Calculated properties

PET-OMAD-S (machine-learned potential) gives beta-N3Na (remark: without LO-TO splitting) a highest zone-center phonon of 2192 cm⁻¹.

DFT (PBEsol) gives In2Na (P63/mmc) (remark: without LO-TO splitting) a highest zone-center phonon of 165 cm⁻¹.

DFT (r2SCAN) predicts that Rh2CuAl (Pmm2) (remark: without LO-TO splitting) has a highest zone-center phonon of 328 cm⁻¹.

PET-OMat-S (machine-learned potential) predicts that cubic F2Sr (-2.4% isotropic strain within the (001) plane) (remark: without LO-TO splitting) has a highest zone-center phonon of 294 cm⁻¹. In experiments on unstrained F2Sr (fluorite, Fm-3m), the highest zone-centre phonon is 383 cm⁻¹ (300 K).

PET-OMat-S (machine-learned potential) gives HfNiSi (F-43m) (at p = 4 GPa) (remark: without LO-TO splitting) a highest zone-center phonon of 317 cm⁻¹.

DFT (PBEsol) gives Li2NaSb (Fm-3m) (at p = 2.5 GPa) (remark: without LO-TO splitting) a highest zone-center phonon of 329 cm⁻¹.

DFT-LDA predicts that MgGeN2 (I-42d) (remark: without LO-TO splitting) has a highest zone-center phonon of 754 cm⁻¹.

DFT (PBEsol) predicts that N3NbTa2 (R32) (+2.4% isotropic strain within the (0001) plane) (remark: without LO-TO splitting) has a highest zone-center phonon of 545 cm⁻¹.